Calculated properties

* the gas-phase reaction SiCl3OCH(CH2N(CH3)2)(CH3) → SiCl3OC(CH2)(CH3) + HN(CH3)2: RPBE//PBE0-D3(BJ) (remark: not checked against measurements) 298 K enthalpy of reaction 18.6 kJ mol⁻¹
* gas-phase reaction Ru(C2H5)Cp(CO)2 → RuHCp(CO)2 + C2H4: CCSD(T)//PBE0-D3(BJ) (remark: not checked against measurements) 298 K enthalpy of reaction 61.7 kJ mol⁻¹
* gas-phase reaction SiMeCl3 + HF → SiFCl3 + CH4: ωB97M-V//PBE0-D3(BJ) molar enthalpy of reaction, Δ_rH_m, at 298 K -119.9 kJ mol⁻¹, ΔG_rxn at 298 K and 1 bar -118 kJ mol⁻¹, ΔG_rxn at 500 K and 1 bar -117 kJ mol⁻¹, ΔG_rxn at 700 K and 1 bar -114 kJ mol⁻¹
* gas-phase reaction Al(CH3CH(CH3)O)(CH3)2 + SiH3NHSiH3 → Al(N(SiH3)2)(CH3)2 + CH3CH(CH3)OH, second reactant: a molecular model of an imide bridge; surface modeled: silicon nitride: r2SCAN-D4//ωB97X-D3(BJ) (remark: not checked against measurements) H(products) − H(reactants) at 298 K 31.3 kJ mol⁻¹
* the gas-phase reaction Pb(NEt2)2 → PbH(NEt2) + EtN=CHMe: PBE0-D3(BJ) (remark: not checked against measurements) molar enthalpy of reaction, Δ_rH_m, at 298 K 86.7 kJ mol⁻¹, reaction entropy at 298 K and 1 bar 190 J/(mol K)
* gas-phase reaction HfCp2Cl2 + H2O → HfCp2Cl(OH) + HCl: PBE0-D3(BJ) (remark: not checked against measurements) molar enthalpy of reaction, Δ_rH_m, at 298 K 50.9 kJ mol⁻¹, reaction entropy at 298 K and 1 bar 3 J/(mol K)
* gas-phase reaction Ru(chd)(CO)2 + Si(OH)2(OSiH3)2 → RuH(OSi(OH)(OSiH3)2)(chd)(CO)2, second reactant: a molecular model of a geminal silanol; surface modeled: silica; chd: 1,3-cyclohexadiene: PW6B95-D3(BJ)//ωB97X-D3(BJ) (ωB97X-V for some structures) (remark: not checked against measurements; the new group bends back onto the metal, which a surface may not allow) H(products) − H(reactants) at 298 K -32.6 kJ mol⁻¹
* gas-phase reaction Al(EtCp) → AlH + cyclo[C(CHCH3)CHCHCHCH]: optB88-vdW//PBE0-D3(BJ) (remark: not checked against measurements) 298 K enthalpy of reaction 260.6 kJ mol⁻¹
* gas-phase reaction WF6 + Si(NH2)4 → W(NHSi(NH2)3)F5 + HF, second reactant: a molecular model of an amino group; surface modeled: silicon nitride: PW6B95-D3(BJ)//ωB97X-D3(BJ) (remark: not checked against measurements) H(products) − H(reactants) at 298 K 24.9 kJ mol⁻¹
* the gas-phase reaction AlMe2(OiPr) + H2O → AlMe2(OH) + iPrOH: ωB97M-V//PBE0-D3(BJ) (remark: not checked against measurements) molar enthalpy of reaction, Δ_rH_m, at 298 K 0.9 kJ mol⁻¹, ΔG_rxn at 298 K and 1 bar -7 kJ mol⁻¹, ΔG_rxn at 500 K and 1 bar -15 kJ mol⁻¹, ΔG_rxn at 700 K and 1 bar -24 kJ mol⁻¹
* gas-phase formation of Sn(C2H5)Cl and Zn(C2H5)Cl from SnCl2 and Zn(C2H5)2 via ligand exchange: CCSD(T)//ωB97X-D3(BJ) (remark: not checked against measurements) H(products) − H(reactants) at 298 K -10.3 kJ mol⁻¹
* the gas-phase reaction Te(iPr)2 → TeH(iPr) + propene: PBE0-D3(BJ) (remark: not checked against measurements) molar enthalpy of reaction, Δ_rH_m, at 298 K 99.8 kJ mol⁻¹, reaction entropy at 298 K and 1 bar 189 J/(mol K)
* gas-phase reaction TeHI → Te + HI: ωB97M-V//PBE0-D3(BJ) (remark: not checked against measurements; spin-orbit coupling is treated only roughly) molar enthalpy of reaction, Δ_rH_m, at 298 K 130.6 kJ mol⁻¹, ΔG_rxn at 298 K and 1 bar 102 kJ mol⁻¹, ΔG_rxn at 500 K and 1 bar 82 kJ mol⁻¹, ΔG_rxn at 700 K and 1 bar 62 kJ mol⁻¹
* gas-phase reaction NbCl4 → NbCl3 + Cl: optB88-vdW//PBE0-D3(BJ) (remark: not checked against measurements) 298 K enthalpy of reaction 418.9 kJ mol⁻¹
* the gas-phase reaction SiH3OCH(CH3)2 → SiH2OCH(CH3)2 + H: rev-vdW-DF2//PBE0-D3(BJ) (remark: not checked against measurements) 298 K enthalpy of reaction 371.8 kJ mol⁻¹
* gas-phase formation of SiCl3CH3 and Al(CH3)2Cl from SiCl4 and Al(CH3)3 via ligand exchange: ωB97M-V//ωB97X-D3(BJ) (remark: not checked against measurements) H(products) − H(reactants) at 298 K -104.1 kJ mol⁻¹, reaction Gibbs energy Δ_rG at 100 °C and 1 bar -109.6 kJ mol⁻¹, reaction Gibbs energy Δ_rG at 200 °C and 1 bar -111.4 kJ mol⁻¹, reaction Gibbs energy Δ_rG at 300 °C and 1 bar -113.1 kJ mol⁻¹, reaction Gibbs energy Δ_rG at 400 °C and 1 bar -114.9 kJ mol⁻¹